DFT results

Q: What does DFT (r2SCAN) give for VBa2H6 [Fm-3m]?
A: The mean Bader basin volume (Ba) is 26.4 Å³, the mean Bader basin volume (V) is 11.7 Å³ and the mean Bader basin volume (H) is 11.4 Å³.

Task: estimate the DFT (r2SCAN) result for SnAu3Ba [P4/nmm].
Answer: field gradient Vzz (Ba) 1.06 ×10²¹ V/m², field gradient's asymmetry (Ba) 0.00, quadrupole coupling size (Ba) 6.03 MHz, highest NQR line (Ba) 3.02 MHz, field gradient Vzz (Sn) 5.19 ×10²¹ V/m² and field gradient's asymmetry (Sn) 0.00

Q: What does r²SCAN+rVV10 shifted to the HSE06 gap give for GdTbCl6 [C2] (remark: 4f levels left out)?
A: The onset of direct absorption at 1 per μm is 6.05 eV, the theoretical onset above band gap is 0.32 eV, the onset of direct absorption at 10 per μm is 7.02 eV, the direct absorption at 589 nm is 0.00 per μm and the efficiency of an ideal solar cell 0.5 μm thick by direct absorption is 0.0 %.

Task: estimate the DFT (r2SCAN) result for ZnAg2LaF8 [P-1].
Answer: resistivity times mean free path along worst axis 319 ×10⁻¹⁶ Ω m² and spin polarisation of current -100 %

Task: estimate the r²SCAN + SOC result for AuRhNi2 [P4/mmm].
Answer: magnetic anisotropy constant 0.53 MJ/m³, magnetic anisotropy energy 0.058 meV per magnetic atom, magnetic anisotropy field 2.4 T, magnetic hardness parameter 1.46, bound on the energy product 62 kJ/m³ and spin magnetisation 0.56 T

Task: estimate the DFT (r2SCAN) result for BiTeO3F [Pca21].
Answer: mean Bader basin volume (Bi) 17.2 Å³, mean Bader basin volume (Te) 17.6 Å³, mean Bader basin volume (O) 14.1 Å³ and mean Bader basin volume (F) 14.1 Å³

Task: estimate the DFT (r2SCAN) result for Rh2Fe3 [I4/mmm].
Answer: mean Bader basin volume (Fe) 10.9 Å³ and mean Bader basin volume (Rh) 16.4 Å³

Q: What does hybrid DFT (HSE06) give for OsRb2OCl5 [I4mm]?
A: The sizes of the largest moments within atomic spheres (Os) is 0.32 μB and the sizes of the largest moments within atomic spheres (O) is 0.26 μB.